First-principles data

When Si: silicon with 5 H added, structure 264a6f is calculated with PBEsol, the energy relative to the initial configuration is -0.03 eV.